DFT results

We ran MACE-MPA-0 (machine-learned potential) on a TaMn2B4(010) slab (space group Immm) (6.2 Å film) and found that its γ_surf is 3.07 J/m².

We ran DFT-LDA on the (11-20) surface of Mg3Pd (space group P63/mmc) (4.6 Å film) (remark: doubtful: it includes the strain energy of another functional's geometry) and found that its γ_surf is 0.87 J/m².

When an orthorhombic lanthanum orthotantalate(110) slab (11.4 Å film) is calculated with DFT (PBEsol), the γ_surf is 0.89 J/m².

We ran EAM (force field) on the (100) surface of Fe3Al (space group I4/mmm) (10.0 Å film) and found that its γ_surf is 1.48 J/m².

When a Ta2WGe3Si3(001) slab (space group C2) (13.2 Å film) is calculated with HSE06 hybrid DFT (remark: doubtful: it includes the strain energy of another functional's geometry), the γ_surf is 2.08 J/m².

When the (10-11) surface of ScCo6Ge4Si2 (space group P6/mmm) (3.7 Å film) is calculated with r2SCAN meta-GGA, the γ_surf is 1.67 J/m².

We ran r2SCAN meta-GGA on a CrPdAs(10-10) slab (space group P-62m) (16.8 Å film) and found that its γ_surf is 1.02 J/m².

When a LaIrGe(001) slab (space group P213) (9.7 Å film) is calculated with DFT (PBEsol), the γ_surf is 1.32 J/m².